HfTi3CN2 (space group P1) (-0.8% uniaxial strain along [100]) was studied in r2SCAN, where its unit cell dimension a equals 5.833 Å, its b-axis lattice constant equals 5.945 Å, its length of lattice vector c equals 6.101 Å, its mass per unit volume equals 7.387 g/cm^3, its average nearest-neighbor distance equals 2.096 Å and its d_min(C–first shell) equals 2.081 Å.

Cu2CdGeSe2Te2 (space group C2) (-1.6% biaxial strain in the (010) plane) was studied in HSE06, where its unit cell dimension a equals 12.73 Å, its b-axis lattice constant equals 6.111 Å, its length of lattice vector c equals 5.892 Å, its mass per unit volume equals 5.872 g/cm^3, its average nearest-neighbor distance equals 2.485 Å and its d_min(Se–first shell) equals 2.396 Å.